Formula & Space group & System & Method & Remark & Mean outward shift of the defect site's first shell of neighbours [Å] & Largest shift of a host atom [Å] \\
\hline
CuCaAs & P31m, no. 157 & neutral calcium monovacancy (V(Ca)), periodic cell with 27 atoms & DFT-r2SCAN & - & -0.056 & 0.166 \\
WCl2Br2 & Immm & neutral W-on-Br antisite (site 1 of 2), 30-atom cell & r²SCAN+rVV10 & - & -0.301 & 0.449 \\
NiTiSi4 & C2/m, no. 12 & neutral silicon-on-nickel antisite (Si(Ni)), periodic cell with 36 atoms & DFT-r2SCAN & - & 0.105 & 0.181 \\
Al2Zn9Y3 & C2/m, no. 12 & neutral yttrium-on-aluminum antisite (Y(Al)), periodic cell with 28 atoms & DFT-r2SCAN & - & 0.123 & 0.218 \\
NiZn2O4 & Imma & neutral Zn vacancy (6-fold site), 28-atom cell & DFT-r2SCAN & - & 0.045 & 0.089 \\
Sn7Fe3 & Im-3m, no. 229 & neutral iron monovacancy (V(Fe)), periodic cell with 40 atoms & DFT-r2SCAN & - & 0.083 & 0.206 \\
Pt8LaCa3 & P1, no. 1 & neutral calcium monovacancy (V(Ca)) (next to 3 Ca, 1 La and 12 Pt), periodic cell with 36 atoms & DFT-r2SCAN & - & -0.048 & 0.427 \\
Al8CoTi3 & P2/m, no. 10 & neutral cobalt-on-titanium antisite (Co(Ti)) (next to 10 Al and 2 Co), periodic cell with 24 atoms & DFT-r2SCAN & - & -0.055 & 0.205 \\
SnSi2Ge3 & Pmm2, no. 25 & neutral germanium-on-tin antisite (Ge(Sn)) (site 1 of 2), periodic cell with 24 atoms & DFT-r2SCAN & - & -0.129 & 0.131 \\
SnZr2Mg & I4/mmm, no. 139 & neutral zirconium-on-magnesium antisite (Zr(Mg)), periodic cell with 36 atoms & DFT-r2SCAN & - & -0.016 & 0.037 \\
Hg3SSeTe & Imm2, no. 44 & neutral selenium-on-tellurium antisite (Se(Te)), periodic cell with 30 atoms & DFT-r2SCAN & - & -0.120 & 0.133 \\
PtAl3 & Cmcm & neutral Al vacancy (12-fold site), 32-atom cell & DFT-r2SCAN & - & -0.028 & 0.154 \\
PtRb3O4 & I4/mmm, no. 139 & neutral rubidium monovacancy (V(Rb)) (8-fold site), periodic cell with 32 atoms & DFT-r2SCAN & - & 0.157 & 0.226 \\
NiMg3O4 & Cmmm, no. 65 & neutral nickel monovacancy (V(Ni)), periodic cell with 32 atoms & DFT-r2SCAN & - & 0.125 & 0.157 \\
Co12MoNb2Ta & I4mm, no. 107 & neutral tantalum-on-cobalt antisite (Ta(Co)) (site 1 of 4), periodic cell with 32 atoms & DFT-r2SCAN & - & 0.077 & 0.179 \\
Ga4V2Ca & I4/mmm, no. 139 & neutral vanadium-on-calcium antisite, periodic cell with 28 atoms & DFT-r2SCAN & doubtful & -0.095 & 0.095 \\
Ti2Al4C5 & R-3m, no. 166 & neutral carbon monovacancy (V(C)) (next to 3 Al and 3 Ti), periodic cell with 33 atoms & DFT-r2SCAN & - & 0.142 & 0.176 \\
Mo2WGe3Si3 & Cm, no. 8 & neutral germanium monovacancy (V(Ge)) (next to 3 Mo, 5 Si and 2 W), periodic cell with 27 atoms & DFT-r2SCAN & - & -0.032 & 0.149 \\
Pd3PtFe4 & Cmmm, no. 65 & neutral palladium monovacancy (V(Pd)) (site 2 of 3), periodic cell with 32 atoms & DFT-PBEsol & - & -0.040 & 0.068 \\
BiIn2Ca & P4/mmm, no. 123 & neutral indium monovacancy (V(In)), periodic cell with 32 atoms & DFT-r2SCAN & - & -0.035 & 0.130 \\
Ca2BaP2 & P-3m1, no. 164 & neutral barium monovacancy (V(Ba)), periodic cell with 45 atoms & DFT-r2SCAN & - & 0.135 & 0.135 \\
Ag4Au3Pt & P-1, no. 2 & neutral silver monovacancy (V(Ag)) (next to 6 Ag, 5 Au and 1 Pt), periodic cell with 32 atoms & DFT-r2SCAN & - & -0.038 & 0.090 \\
Ag2SrBaP2 & P-3m1, no. 164 & neutral strontium monovacancy (V(Sr)), periodic cell with 24 atoms & DFT-r2SCAN & - & -0.046 & 0.158 \\
Y3CuGa2Al3 & P31m & neutral Al vacancy, 27-atom cell & DFT-r2SCAN & - & 0.048 & 0.125 \\
SnLa5Ge2 & Fmmm, no. 69 & neutral tin monovacancy (V(Sn)), periodic cell with 32 atoms & DFT-r2SCAN & - & 0.125 & 0.263 \\
Hg2PdRb2Cl8 & C2/m, no. 12 & neutral mercury monovacancy (V(Hg)), periodic cell with 26 atoms & DFT-HSE06 & - & 0.303 & 2.200 \\
Sc7As2Te2 & Imm2, no. 44 & neutral scandium monovacancy (V(Sc)) (5-fold site), periodic cell with 33 atoms & DFT-r2SCAN & - & 0.018 & 0.301 \\
SrCa11 & P4/mmm & neutral Ca vacancy (site 3 of 5), 24-atom cell & DFT-r2SCAN & - & -0.016 & 0.050 \\
Ga6MoHf & P4/mmm, no. 123 & neutral gallium-on-molybdenum antisite (Ga(Mo)), periodic cell with 32 atoms & DFT-r2SCAN & - & 0.024 & 0.117 \\
Sn4Ge4SeTe7 & P1 & neutral Se-on-Ge antisite (site 1 of 4), 32-atom cell & DFT-r2SCAN & - & 0.151 & 0.429 \\
TaMo7 & P4/mmm & neutral Mo vacancy (site 1 of 4), 32-atom cell & DFT-r2SCAN & - & -0.016 & 0.023 \\
Fe4MoTa & F-43m, no. 216 & neutral molybdenum monovacancy (V(Mo)), periodic cell with 24 atoms & DFT-PBEsol & - & -0.030 & 0.143 \\